Computed values

VRuIr₆ intermetallic in P4/mmm
functional: SCAN
energy of formation: -0.32 eV/atom

calcium lithium antimonide (CaLiSb) in I4/mmm
functional: PET-OMAD-S (machine-learned potential)
volume: 25.2 Å³/atom

BeCdGe₂As₄ in I4̄
functional: AK13
theoretical band gap: 0.96 eV

AlInP2 in Cm
functional: r2SCAN
energy of formation: -0.54 eV/atom

FrFeF6 in R-3, on the lattice of FrOsF6
functional: PBEsol
largest spin moment on one atom: 2.245 μB

RbSrCO₃F in P6̄m2
functional: r²SCAN+D3(BJ)
energy of formation: -2.65 eV/atom

VCuAl intermetallic in P4/nmm
functional: HSE06
theoretical band gap: 0.00 eV

Cu₂CdSiTe₃S in Cm
functional: HSE06
theoretical band gap: 1.36 eV

Sc₂CF₂ in R3̄m, (0001) biaxial strain, ε∥ = +2.25%, ε⊥ = 0
functional: HSE06+D3
lowest optical phonon at the zone centre (negative if imaginary): 169.7 cm⁻¹

AuAs in P4/nmm, on the lattice of InAs
functional: LDA
density of states within about 0.2 eV of the Fermi level: 0.818 states/eV per atom
mean Fermi velocity: 4.505 10⁵ m/s

ScPtCuIn in F-43m
functional: MACE-MPA-0 (machine-learned potential)
volume: 17.4 Å³/atom

W2Si in P-3m1, on the lattice of W2Al
functional: BEEF-vdW
density of states within about 0.2 eV of the Fermi level: 0.723 states/eV per atom
mean Fermi velocity: 6.015 10⁵ m/s
Drude plasma energy (mean over directions): 7.238 eV
Drude plasma energy (in the basal plane): 6.782 eV
Drude plasma energy (along c): 8.073 eV
resistivity times mean free path, ρλ (mean over directions): 6.424 10⁻¹⁶ Ω m²

barium silver tin oxide (BaAg₂SnO₄) in I222
functional: SevenNet-0 (machine-learned potential)
volume: 17.2 Å³/atom

ordered Hf₁.₅Zr₀.₅Al in P3̄m1
functional: MACE-MPA-0 (machine-learned potential)
elastic constant C44: 68.91 GPa
Poisson's ratio (Hill average): 0.275
longitudinal speed of sound in a polycrystal: 4.616 km/s
transverse speed of sound in a polycrystal: 2.570 km/s
elastic Debye temperature: 314.3 K

BaCaBiTaO6 in Cm
functional: PBEsol
remark: without LO-TO splitting
top optical phonon: 745 cm-1

CoMnB in Fmmm
functional: HSE06
net moment: 1.66 μB/atom

K₂CdSiSe₄ in I4̄2m
functional: PBEsol
volume: 31.5 Å³/atom

ThCr2Si2-type SrCo2Si2 in I4/mmm
functional: HSE06
remark: without LO-TO splitting
top optical phonon: 407 cm-1

Cu₂InAlSe₃S in P1
functional: r²SCAN+D3(BJ)-ATM
volume: 21.9 Å³/atom

TaAuPtPd intermetallic in I4̄m2
functional: PBEsol
phonon-limited resistivity at 300 K: 37.2 μΩ cm

SrCaMgN₆C₆O₆ in R3
functional: HISS
theoretical band gap: 6.52 eV

hafnium molybdenum nitride (Hf₂MoN) in Immm
functional: SevenNet-l3i5 (machine-learned potential)
energy of formation: -0.72 eV/atom

TiTa₂Si₂C₅ in P3m1
functional: HSE06
volume: 12.3 Å³/atom

Zr3Co4Ge4 in Immm, -2.4% biaxial strain in the (001) plane
functional: PET-OMat-S (machine-learned potential)
energy relative to the unstrained cell: 19.08 meV/atom
mean in-plane stress, positive in tension: -8.776 GPa